{"compound": "hexagonal GaN (10-10) grown on trigonal CaMg2N2 (0001)", "method": "r2SCAN+rVV10 with HSE06 band edges", "valence offset (film less substrate) [eV]": -1.04, "conduction offset (film less substrate) [eV]": -1.15}
{"compound": "body-centered cubic Mo (110)/hexagonal AlN (10-10), coincidence cell 2", "method": "r2SCAN+rVV10", "shortest distance across [Å]": 2.10, "interface dipole [eV]": 0.978}
{"compound": "V4N", "space_group": "P3_121", "method": "r²SCAN", "bulk modulus [GPa]": 213}
{"compound": "hexagonal LaZn5 (0001)/cubic Ar (111)", "method": "r2SCAN+rVV10", "remark": "this method failed a lab check: work of separation", "work of separation [J/m²]": 0.141}
{"compound": "rhombohedral Ga2O3 (0001)/rhombohedral RhF3 (0001), coincidence cell 2", "method": "r2SCAN+rVV10", "work of separation [J/m²]": 3.13, "shortest distance across [Å]": 1.91, "interface dipole [eV]": -1.07}
{"compound": "cubic HfW2 (100)/tetragonal ZnSiAs2 (100)", "method": "r2SCAN+rVV10", "shortest distance across [Å]": 2.54, "interface dipole [eV]": -1.07}
{"compound": "cubic BaF2 (110) grown on anosovite-type Ta3N5 (001)", "method": "r2SCAN+rVV10 with HSE06 band edges", "valence offset (film less substrate) [eV]": -5.18, "conduction offset (film less substrate) [eV]": 1.42}
{"compound": "Hf2TaN", "space_group": "R-3m", "method": "r²SCAN", "formation energy [eV/atom]": -0.94}